With DFT (r2SCAN), we obtain for Co2Ti5 in C2/c (pressure: 5 GPa) (remark: doubtful: the cell's symmetry or starting geometry may have kept it from a lower structure) a unit-cell parameter a of 13.37 Å, a cell length b of 5.596 Å, a lattice constant c of 5.460 Å, a ρ_calc of 5.808 g cm⁻³, a nearest-neighbor distance averaged over all atoms of 2.301 Å and a shortest Ti nearest-neighbour distance of 2.187 Å.
Calculations on Al4Mn3PdY2 in P-4m2 with hybrid DFT (HSE06) yield a magnetic moment of 1.24 Bohr magnetons per atom.
With rev-vdW-DF2, we obtain for AgSbS2 in Pnma a median of the optical transition energies of 3.211 eV.
Calculations on Zr3Mo5 in Im-3m with r²SCAN+rVV10 yield a heat of formation of 0.09 eV/atom.
With CHGNet 0.3.0 (machine-learned potential), we obtain for CuCoCa2O4 in Immm (Immm-ordered, unlike-pair fraction 50%) a mean atomic volume of 12.5 Å³ per atom.
Calculations on Hf2Al2O7 in C2/m with G0W0+BSE yield an exciton binding energy (lowest direct state) of 0.546 eV and a refractive index n at 589 nm with electron-hole interaction of 1.959.
Calculations on LiHS in Pmc21 with hybrid DFT (HSE06) yield a calculated direct band gap of 4.677 eV and a mh* (harmonic average over directions) of 0.925 m_e.
Calculations on ZrSnSe4 in P2/m (on the lattice of ZrTiSe4) with vdW-DF yield a N(E) within ~0.2 eV of EF of 0.221 states/eV per atom.
Calculations on VInCd2As4 in I-4 (-0.75% isotropic strain within the (001) plane) with hybrid DFT (HSE06) yield a mean atomic volume of 26.2 Å³ per atom.
Calculations on Pd in Im-3m with DFT (PBEsol) yield a ρ_calc of 12.02 g cm⁻³, a nearest-neighbor distance averaged over all atoms of 2.673 Å, a unit-cell parameter a of 3.087 Å and an avg. NN distance at the Pd site (8 neighbors) of 2.673 Å. Measurements on Pd (Fm-3m) find a density of 12 g/cm³ (at STP).
With DFT (PBEsol), we obtain for CdCs2S2 in Ibam a CBM effective mass of 0.29 m_e.
Calculations on Al6Cu6Ti in Immm with PET-OMat-S (machine-learned potential) yield a bulk modulus of 117 GPa.